{"formula": "YScCu₂Ga₂", "sg": "P3̄m1", "xc": "r2SCAN meta-GGA", "electrons per atom (filled shells, Ga 4s)": 1.3, "band centre from the Fermi level (filled shells, Ga 4s) [eV]": -6.61, "electrons per atom (filled shells, Ga 4p)": 2.8, "band centre from the Fermi level (filled shells, Ga 4p) [eV]": -2.25}
{"formula": "Na2BiInCl6", "sg": "R3", "xc": "r2SCAN+rVV10", "mean Bader basin volume (Na) [Å³]": 9.2, "mean Bader basin volume (Bi) [Å³]": 21.1, "mean Bader basin volume (In) [Å³]": 31.4, "mean Bader basin volume (Cl) [Å³]": 34.5}